We ran r²SCAN on Ag1 La3 Rh1 in P-1, triclinic and found that its Drude plasma frequency is 2.41 eV, its RMS Fermi velocity is 2.63 ×10⁵ m/s, its ρλ is 23.6 ×10⁻¹⁶ Ω m², its minimum plasma frequency is 2.20 eV, its max. plasma freq. is 2.60 eV and its product of resistivity and electron mean free path along the most favourable axis is 21.1 ×10⁻¹⁶ Ω m².
When O3 U1 in I4_1/amd, tetragonal is calculated with r2SCAN shifted to the HSE06 gap + SOC, the optical absorption edge at 1 μm⁻¹ (direct transitions only) is 3.56 eV, the calculated blueshift of the absorption onset from the bandgap is 0.17 eV, the optical absorption edge at 10 μm⁻¹ (direct transitions only) is 4.09 eV, the linear absorption coefficient (direct transitions, 589 nm) is 0.00 per μm and the ideal solar cell efficiency η (thickness L = 0.5 μm, direct absorption) is 1.1 %.
When Rb2 Se4 Te1 in C2/m, monoclinic is calculated with r2SCAN+rVV10, the m_e* (19° from [101]) is 0.20 m_e, the effective mass m_n* for electrons 21° away from the c axis is 2.1 m_e and the m_e* along b is 4.6 m_e.
When Sc6PtAs2 in P-62m is calculated with r²SCAN, the worst-axis resistivity scaling figure of merit ρ_0 × λ is 58.1 ×10⁻¹⁶ Ω m² and the spin polarization of the current is 43 %.
When Co1 La3 Mg2 in Cmmm, orthorhombic is calculated with r²SCAN, the real permittivity ε′ at 633 nm is -8.7 and the ε″(633 nm) is 19.
When Zr6Sn2O in P4/mnc is calculated with r²SCAN, the unscreened Drude plasma energy is 2.27 eV, the unscreened plasma energy (minimum over polarisation directions) is 2.20 eV, the lowest plasmon energy is 16.04 eV, the plasmonic figure of merit −ε′/ε″ at 633 nm is 0.10, the opaque-surface solar absorptance α_sol is 43 % and the VLT (10 nm film) is 29 %.
When In2Zr3OF12 in R-3m is calculated with r²SCAN, the VB1–VB2 splitting is 0.48 eV.
We ran r²SCAN on Nb2CoSi2 in Immm and found that its CIE 1976 lightness is 77, its redness (a*) is 0.00, its b* is 4 and its colour coordinate C* (CIELAB) is 4.
We ran r²SCAN on Ni2 Rh7 Ru2 in P-1, triclinic and found that its worst-axis resistivity scaling figure of merit ρ_0 × λ is 9.72 ×10⁻¹⁶ Ω m² and its spin polarization of the current is -26 %.
When Pt5 Zr1 in Cmmm, orthorhombic is calculated with r²SCAN, the density of states at the Fermi level with spin-orbit coupling is 0.64 per eV per atom and the E_coh with spin-orbit coupling is 5.95 eV per atom.
We ran r²SCAN on Ba2 In3 Mg1 Pt2 in Cm, monoclinic and found that its stiffness coefficient c44 is 44.1 GPa, its stiffness coefficient c55 is 23.8 GPa, its stiffness coefficient c66 is 23.7 GPa, its stiffness coefficient c15 is 0.6 GPa, its stiffness coefficient c25 is -1.9 GPa and its stiffness coefficient c35 is -0.4 GPa.
When O3 Pb1 Rb1 Tl1 in P2_1/m, monoclinic is calculated with r2SCAN + SOC, the magnitude of the valence-band spin splitting is 0.00 meV, the valence-band linear Rashba/Dresselhaus spin-splitting coefficient is 0.00 eV Å, the energy separation of the spin-split conduction bands is 0.00 meV and the conduction band spin splitting parameter α_c is 0.00 eV Å.
We ran r²SCAN on Al8 Ce1 Fe2 in Pbam, orthorhombic and found that its per-atom electron population of the occupied Ce(5d) states is 2.5, its centre of gravity of the occupied Ce 5d states with respect to the Fermi energy is -2.84 eV, its per-atom electron population of the occupied Ce(4f) states is 1.2, its centre of gravity of the occupied Ce 4f states with respect to the Fermi energy is -0.44 eV, its per-atom electron population of the occupied Fe(3d) states is 7.1 and its centre of gravity of the occupied Fe 3d states with respect to the Fermi energy is -2.04 eV.
When Mn1 O4 W1 in C2/c, monoclinic is calculated with r2SCAN+U, the stiffness coefficient c11 is 254 GPa, the stiffness coefficient c12 is 40.1 GPa, the stiffness coefficient c13 is 108 GPa, the stiffness coefficient c22 is 84.4 GPa, the stiffness coefficient c23 is 59.4 GPa and the stiffness coefficient c33 is 245 GPa.
When Ba3La2UP6 in C2/m is calculated with r2SCAN+rVV10, the effective mass of electrons is 7.20 m_e.
When Sc3Au in Pnma is calculated with r²SCAN, the Fermi-level DOS projected onto Sc 3d orbitals (per eV per Sc atom) is 0.25 and the Fermi-level DOS projected onto Au 5d orbitals (per eV per Au atom) is 0.027.